{"formula": "CaAu6Zn2", "sg": "P6/mmm", "xc": "r²SCAN", "size of the Au NMR quadrupolar coupling C_Q [MHz]": 302, "highest-frequency Au NQR line [MHz]": 152}
{"formula": "La2Rh3IrSi4", "sg": "P-4m2", "case": "193Ir Mössbauer spectrum", "xc": "r²SCAN", "Mössbauer quadrupole splitting of iridium [mm/s]": 1.10, "electric field gradient V_zz at Ir [×10²¹ V/m²]": 7.13, "EFG asymmetry parameter η at the Ir site": 0.00}